DFT results

Q: What does HSE06-D3//r²SCAN+rVV10 give for AlCl3 adsorbed on the fluorinated α-Al2O3(0001) surface with a bridging F density of 15.3 nm⁻² (coverage 0.73 per nm², intact) (remark: not checked against measurements; counts from the monomer, though the vapour can be largely dimers)?
A: The ΔE_ads (negative means binding) is -0.53 eV.

Task: estimate the optB88-vdW//rev-vdW-DF2 result for I atom transfer from adsorbed SiI3CH3 to the Si-terminated (112) surface of tetragonal WSi2, leaving SiI2CH3* (remark: the same calculation in rev-vdW-DF2 missed its lab check).
Answer: transition-state energy relative to the adsorbed reactant 0.29 eV and apparent activation energy relative to the gas-phase reactant -0.60 eV

Task: estimate the DFT (PBEsol) result for hydrogen displaced off-center from the silicon lattice site in titanium monosilicide (TiSi) (space group Pnma) (remark: not checked against measurements).
Answer: formation energy relative to the most stable H site in the extreme Ti-rich limit, where a native defect has zero formation energy 0.00 eV, formation energy relative to the most stable H site in the extreme Si-rich limit, where a native defect has zero formation energy 2.99 eV and formation energy relative to the most stable H site, at the midpoint of the chemical potential range 1.32 eV

Q: What does rev-vdW-DF2 give for solid Cu3(C5HF6N2)3 (C5HF6N2 has SMILES FC(F)(F)c1cc(C(F)(F)F)[n-]n1) (molecular crystal, space group P-1, 2 formula units per primitive cell) (remark: this method missed its lab check on differences between like compounds; melting and decomposition are ignored; this method overstates metal-organics' vapor pressures, on average over tenfold; a very soft mode may overstate the entropy and pressure; this functional's sublimation energies depend on the pseudopotentials)?
A: The log10(p_vap/Pa) at 25 °C is -6.0, the log10(p_vap/Pa) at 100 °C is -0.8, the log10(p_vap/Pa) at 150 °C is 1.7, the log10(p_vap/Pa) at 200 °C is 3.5 and the sublimation temperature T_sub at a vapour pressure of 1 mmHg is 435 K.

Task: estimate the transition-state theory on r²SCAN+rVV10 result for tricarbonyl(trimethylenemethane)ruthenium adsorbed on a full inhibitor layer of benzenethiol (bound by PhSH + NH2* → C6H5S* + NH3; 3.4 per nm²) on NH2/NH-terminated amorphous Si3N4 (4.3 NH2/nm², 4.3 NH/nm²) (1.16 nm² cell, gas at 10 Pa) (remark: not checked against measurements; one patch of a glass that a learned potential made; the slab has a lower form; with estimated vibrations).
Answer: base-10 logarithm of the equilibrium fractional coverage of the intact adsorbate at 250 °C, without reactions -9.7

Task: estimate the CCSD(T)//ωB97X-D3(BJ) result for the gas-phase dissociative electron attachment e⁻ + GaMe2(iPr) → GaMe(iPr)⁻ + CH3 (remark: not checked against measurements).
Answer: 0 K thermochemical limit for the reaction 2.11 eV

Task: estimate the ωB97M-V/SMD//B3LYP-D4 result for Ge–Si bond cleavage in Ge(SiH3)(OH)2-SiH3 (a cluster model of SiGe) by F⁻ in aqueous solution (3 further explicit waters, etchant at 1 mol/L, associative path) (remark: this method missed its lab check; ωB97M-V's barriers for Ge and SiGe are far above those from measured etch rates).
Answer: ΔG‡ component at 25 °C from the electronic energy in vacuum -36.1 kJ mol⁻¹, continuum solvation contribution to the Gibbs energy of activation at 25 °C 107.0 kJ mol⁻¹, ΔZPE‡ at 25 °C -4.1 kJ mol⁻¹, thermal enthalpy correction to ΔG‡ (excluding ZPE) at 25 °C -3.1 kJ mol⁻¹ and −TΔS contribution to ΔG‡ at 25 °C 60.8 kJ mol⁻¹

Q: What does transition-state theory on rev-vdW-DF2//r²SCAN+rVV10 give for the reaction O-[C4H12NSi]* + Hf(MeCp)2Me(OMe) → O-Hf(MeCp)2(OMe)* + [C4H12NSi]Me (Hf(MeCp)2Me(OMe) = methoxo(methyl)bis(methylcyclopentadienyl)hafnium) at a full inhibitor layer of bis(dimethylamino)dimethylsilane (bound by SiMe2(NMe2)2 + H* → SiC4H12N* + C2H7N; 1.7 per nm²), less one molecule per cell, on amorphous HfO2 with 6.7 OH per nm² (1.19 nm² cell, gas at 10 Pa) (remark: not checked against measurements; an unconfirmed saddle; one patch of a glass that a learned potential made; other bonds change too; with estimated vibrations)?
A: The lg(r_net / s⁻¹) per site, competing pathways excluded, T = 150 °C is -26.7, the lg(r_net / s⁻¹) per site, competing pathways excluded, T = 250 °C is -22.6 and the lg(r_net / s⁻¹) per site, competing pathways excluded, T = 350 °C is -19.8.

Q: What does transition-state theory on optB88-vdW//r²SCAN+rVV10 give for the reaction O-H* + Si(nPr)(OMe)3 → O-Si(nPr)(OMe)2* + MeOH (Si(nPr)(OMe)3 = trimethoxy(propyl)silane) on hydroxylated m-ZrO2(-111) with 4.5 bridging OH/nm² (1.33 nm² cell, gas at 10 Pa) (remark: r2SCAN+rVV10 missed its lab check on sticking probabilities; includes a rearrangement of the surface)?
A: The lg(r_net / s⁻¹) per site, competing pathways excluded, T = 150 °C is 4.3, the lg(r_net / s⁻¹) per site, competing pathways excluded, T = 250 °C is 4.3, the lg(r_net / s⁻¹) per site, competing pathways excluded, T = 350 °C is 4.2 and the lg(r_net / s⁻¹) per site, competing pathways excluded, T = 450 °C is 4.0.

Q: What does DFT (PBEsol) give for the band of the Ge-B stretch of BH2 bonded to two Ge (mixed with the skeletal bend at Ge bonded to B, Ge and two Si; the lower in wavenumber of 2 such; one mode per cell) at the reacting site after the step BH3(g) + H* → BH2* + H2(g) (at a surface Ge atom next to Ge) on H-covered Si(001)-2×1 (2.4 nm² cell) (remark: not checked against measurements; the product may have lower forms; rough, from few k-points)?
A: The IR intensity per cell summed over both in-plane directions is 38 km/mol.

Q: What does LAK + Boltzmann transport with a constant mean free path give for Lu4B3C4 (space group P-1) (r2SCAN structure, axes a < b < c) (remark: not checked against measurements)?
A: The orbital contribution to the transverse MR ratio (3-axis avg., B·λ = 100 T·nm) is 1.0 %, the orbital contribution to the transverse MR ratio (3-axis avg., B·λ = 1000 T·nm) is 41 %, the orbital Δρ/ρ (B ∥ I, three-axis average, Bℓ = 100 T nm) is 0.56 % and the orbital Δρ/ρ (B ∥ I, three-axis average, Bℓ = 1000 T nm) is 18 %.

Q: What does RPBE//r²SCAN+rVV10 give for the reaction Mg(CH3)* + F* + Al(CH3)3(g) → Mg(CH3)2* + AlF(CH3)2(g) at a top Mg atom (originally bonded to 5 F) on MgF2(110) (1.58 nm² cell) (remark: not checked against measurements; a state may be metastable)?
A: The reaction energy ΔE for taking up the ligand is 1.70 eV.